Calculated properties

CuAl2AsSe2 (I-4m2)
functional: M06-2X
calculated smallest direct gap: 4.393 eV

NiAs-type MgS
functional: HISS
calculated smallest direct gap: 5.438 eV

C6Cl4O2 (P21/c), +0.75% biaxial strain parallel to (001)
functional: HSE06+D3
calculated smallest direct gap: 2.639 eV

Ga2AlB2N5 (Imm2), under +1.8% shear between [010] and [001]
functional: HSE06
calculated smallest direct gap: 4.209 eV
median energy of optical transitions: 10.62 eV

HfSeTe (Immm), pressurized to 4.5 GPa
functional: HSE06+D3(BJ)
remark: doubtful
calculated smallest direct gap: 0.727 eV

Al4SSe5 (C2/m)
functional: r2SCAN-L
calculated smallest direct gap: 0.895 eV

ZnSe (zinc selenide) (P63mc), P63mc starting geometry (form 1)
functional: RS-DDH
calculated smallest direct gap: 2.465 eV
observed: ZnSe (F-43m): band gap = 2.6 eV (300 K)

ScGe2SbTe5 (P3m1)
functional: evGW0@r2SCAN
calculated smallest direct gap: 0.590 eV